With HSE06, we obtain for near-interface H interstitial in GeO₂/Ge(001) (depth 7.7 Å in Ge (interface 2), bonded to 2 Ge in charge state +1 and to 1 Ge in charge state -1) (remark: one site in one model; its depth differs with its charge) a total spin moment in charge state -1 of 0.00 μ_B, a H–Ge bond length, the shortest bond of the H atom, in charge state -1 of 1.667 Å and a Q(H) from IAO analysis, charge state -1 of -0.18 e. With HSE06, we obtain for an Al dangling bond (backed by three N) with Zn in place of the Al near the interface of Si3N4 on the polar faces of Al0.25Ga0.75N (0.7 Å into the Al0.25Ga0.75N from interface 1, the metal face, (0001), of Al0.25Ga0.75N against Si3N4) (remark: one site in one model) a total spin moment in charge state 0 of 0.00 μ_B, a Zn–N bond length, the shortest bond of the Zn atom, in charge state 0 of 1.964 Å and a Q(Zn) from IAO analysis, charge state 0 of 1.44 e. With HSE06, we obtain for W substituting for Ga, with H added, near the a-HfO₂/a-InGaZnO₄ interface (d_int = 1.4 Å (in a-InGaZnO₄, from interface #1)) (remark: one site in one model) a total spin moment in charge state +1 of 1 μ_B and a largest Hirshfeld-projected spin on any one atom, an W atom, charge state +1 of 0.76 μ_B. Calculations on a Ge dangling bond (backed by three Ge) with B in place of the Ge near the interface of Al2O3 on Ge(001) (0.5 Å into the Ge from interface 2, the lower (001) face of Ge against Al2O3) with HSE06 (remark: one site in one model) yield a total spin moment in charge state -1 of 1 μ_B, a B–Ge bond length, the shortest bond of the B atom, in charge state -1 of 2.035 Å, a Q(B) from IAO analysis, charge state -1 of -0.56 e and a largest Hirshfeld-projected spin on any one atom, an B atom, charge state -1 of 0.42 μ_B. Calculations on a Si dangling bond (backed by two Si and one Ge, a model of the Pb1 centre) with B in place of the Si near the interface of SiO₂/Si₀.₇₅Ge₀.₂₅(001) strained to Si (depth in Si₀.₇₅Ge₀.₂₅ = 1.0 Å, relative to interface 1) with HSE06 (remark: one site in one model) yield a total spin moment in charge state 0 of 0.00 μ_B, a B–Si bond length, the shortest bond of the B atom, in charge state 0 of 2.001 Å and a Q(B) from IAO analysis, charge state 0 of -0.52 e. Calculations on an O vacancy near the interface of orthorhombic Hf₀.₅Zr₀.₅O₂(100) on amorphous Al₂O₃ (mixed Al/Zr coordination (2 Al, 1 Zr), 1.0 Å inside a-Al₂O₃ from interface 2) with HSE06 (remark: one site in one model) yield a total spin moment in charge state +2 of 0.00 μ_B and a minimum aluminum–aluminum separation across the vacancy in the +2 charge state of 3.37 Å. Calculations on interstitial O near the interface of Al2O3 on As-terminated In0.5Ga0.5As(001) (2.9 Å into the amorphous Al2O3 from interface 1, the upper As-terminated (001) face of In0.5Ga0.5As against Al2O3, bonded to 3 Al at charge -2) with HSE06 (remark: one site in one model; the defect moves or rebonds away from this site) yield a total spin moment in charge state -2 of 0.00 μ_B, an O–Al bond length, the shortest bond of the O atom, in charge state -2 of 1.785 Å and a Q(O) from IAO analysis, charge state -2 of -0.89 e. Calculations on vacant O site near the boundary between non-crystalline La₂O₃ and non-crystalline HfO₂ (z = 4.3 Å into a-HfO₂ (z = 0 at interface 1), bonding neighbors: 3 Hf) with HSE06 (remark: one site in one model) yield a total spin moment in charge state +1 of 1 μ_B, a minimum hafnium–hafnium separation across the vacancy in the +1 charge state of 3.62 Å and a largest Hirshfeld-projected spin on any one atom, an Hf atom, charge state +1 of 0.29 μ_B. With rev-vdW-DF2 on r2SCAN+rVV10 geometries, we obtain for F/1H-MoS₂ (one F atom, free-standing monolayer, one top-side V_S) (where it lands from above) a net spin moment of 1 μ_B. With HSE06, we obtain for an interfacial As dangling bond backed by three Ga, with F added, in HfO₂/GaAs(110) (lower GaAs (110) face against HfO₂, interface 2, 1.1 Å into GaAs) (remark: one site in one model; the passivant doesn't stay bonded at the defect; the defect moves or rebonds away from this site; its depth differs with its charge) a total spin moment in charge state -1 of 1 μ_B, a F–Hf bond length, the shortest bond of the F atom, in charge state -1 of 2.074 Å, a Q(F) from IAO analysis, charge state -1 of -0.53 e and a largest Hirshfeld-projected spin on any one atom, an As atom, charge state -1 of 0.64 μ_B. Calculations on an O vacancy with added S near the interface of amorphous HfO2 on amorphous In2O3 (0.0 Å into the amorphous HfO2 from interface 1) with HSE06 (remark: one site in one model; its depth differs with its charge) yield a total spin moment in charge state +3 of 1 μ_B, a S–O bond length, the shortest bond of the S atom, in charge state +3 of 1.612 Å, a Q(S) from IAO analysis, charge state +3 of 0.44 e and a largest Hirshfeld-projected spin on any one atom, an O atom, charge state +3 of 0.40 μ_B. Calculations on an N vacancy decorated with 2 H atoms in the interfacial region of Si₃N₄ on Si(001) (d_int = 3.7 Å (in a-Si₃N₄, from interface #1)) with HSE06 (remark: one site in one model; the passivant doesn't stay bonded at the defect; the defect moves or rebonds away from this site) yield a total spin moment in charge state +3 of 0.00 μ_B. With HSE06, we obtain for a regular Si-Si bond with added 2 Cl near the interface of SiO2 on Si(001) (model 2) (1.9 Å into the Si from interface 1) (remark: one site in one model; the defect moves or rebonds away from this site) a total spin moment in charge state -1 of 1 μ_B and a largest Hirshfeld-projected spin on any one atom, an Si atom, charge state -1 of 0.35 μ_B. Calculations on C on Ga's site with added H near the interface of Al2O3 on GaN(0001) (3.3 Å into the GaN from interface 1, the Ga face, (0001), of GaN against Al2O3) with HSE06 (remark: one site in one model; the passivant doesn't stay bonded at the defect) yield a total spin moment in charge state +2 of 0.00 μ_B. With HSE06, we obtain for a Si vacancy with added 2 H near the interface of pseudomorphic Si0.5Ge0.5 on Si(001) (3.4 Å into the Si from interface 1) (remark: one site in one model) a total spin moment in charge state 0 of 0.00 μ_B. Calculations on V_Si near the interface of HfO₂ over SiO₂ on Si(110) (on the Si side, 2.8 Å from interface 1 (SiO₂ on the top (110) face of Si), site with 4 Si nearest neighbors) with HSE06 (remark: one site in one model) yield a total spin moment in charge state -1 of 1 μ_B, a minimum silicon–silicon separation across the vacancy in the -1 charge state of 2.47 Å and a largest Hirshfeld-projected spin on any one atom, an Si atom, charge state -1 of 0.18 μ_B. Calculations on a Si dangling bond (backed by one Ge, one O and one Si) with added O near the interface of HfO2/SiO2 on Si0.5Ge0.5(001) strained to Si (0.6 Å into the Si0.5Ge0.5 from interface 1, the upper (001) face of Si0.5Ge0.5 against SiO2) with HSE06 (remark: one site in one model; the passivant also bonds to other atoms) yield a total spin moment in charge state -1 of 0.00 μ_B, an O–Si bond length, the shortest bond of the O atom, in charge state -1 of 1.637 Å and a Q(O) from IAO analysis, charge state -1 of -0.92 e. With HSE06, we obtain for an interface-adjacent H interstitial at the coherent In₀.₅Ga₀.₅As/InP(001) heterointerface (3.1 Å into In₀.₅Ga₀.₅As from interface 1, charge +1 configuration bonded to 1 As, charge -1 configuration bonded to 1 Ga) (remark: one site in one model; its depth differs with its charge) a total spin moment in charge state -1 of 0.00 μ_B, a H–Ga bond length, the shortest bond of the H atom, in charge state -1 of 1.641 Å and a Q(H) from IAO analysis, charge state -1 of -0.19 e. Calculations on a V_N carrying 2 extra F atoms near the HfO₂/GaN(0001) heterointerface (Ga-face GaN(0001)/HfO₂, interface no. 1, 1.5 Å on the GaN side) with HSE06 (remark: one site in one model) yield a total spin moment in charge state 0 of 1 μ_B and a largest Hirshfeld-projected spin on any one atom, an Ga atom, charge state 0 of 0.32 μ_B. Calculations on V_O near the SiO₂/Al₀.₂₅Ga₀.₇₅N interface on the polar faces of Al₀.₂₅Ga₀.₇₅N (2.7 Å deep in a-SiO₂ on N-face Al₀.₂₅Ga₀.₇₅N (000-1), interface 2, 2 Si neighbours) with HSE06 (remark: one site in one model) yield a total spin moment in charge state +1 of 1 μ_B, a minimum silicon–silicon separation across the vacancy in the +1 charge state of 3.57 Å and a largest Hirshfeld-projected spin on any one atom, an Si atom, charge state +1 of 0.64 μ_B. With HSE06, we obtain for N on O's site near the interface of amorphous Al2O3 on amorphous In3GaZn2O8 (5.3 Å into the amorphous Al2O3 from interface 1, at a site bonded to 4 Al) (remark: one site in one model) a total spin moment in charge state -1 of 0.00 μ_B, a N–Al bond length, the shortest bond of the N atom, in charge state -1 of 1.801 Å and a Q(N) from IAO analysis, charge state -1 of -1.16 e. With HSE06, we obtain for an O vacancy plus Cl close to the interface between orthorhombic-phase HfO₂(100) and amorphous SiO₂ (within orthorhombic-phase HfO₂ at a distance of 0.3 Å from interface 1) (remark: one site in one model) a total spin moment in charge state -1 of 0.00 μ_B, a Cl–Hf bond length, the shortest bond of the Cl atom, in charge state -1 of 2.502 Å and a Q(Cl) from IAO analysis, charge state -1 of -0.26 e. Calculations on an O vacancy near the a-SiO₂/monolayer-MoS₂ interface (z = 6.1 Å into a-SiO₂ (z = 0 at interface 1), bonding neighbors: 2 Si) with HSE06+D3(BJ) (remark: one site in one model) yield a total spin moment in charge state +1 of 1 μ_B, a minimum silicon–silicon separation across the vacancy in the +1 charge state of 4.02 Å and a largest Hirshfeld-projected spin on any one atom, an Si atom, charge state +1 of 0.66 μ_B. With HSE06, we obtain for C on Si's site near the interface of nitrided SiO2 on the polar faces of 4H-SiC (1.1 Å into the 4H-SiC from interface 2, the C face, (000-1), of 4H-SiC against nitrided SiO2, at a site bonded to 2 C + 2 N) (remark: one site in one model) a total spin moment in charge state -1 of 1 μ_B, a C–C bond length, the shortest bond of the C atom, in charge state -1 of 1.420 Å, a Q(C) from IAO analysis, charge state -1 of 0.26 e and a largest Hirshfeld-projected spin on any one atom, an C atom, charge state -1 of 0.55 μ_B.